DFT results

PBEsol run on NaH6SeO6F [R3, No. 146] finished: theoretical band gap = 3.30 eV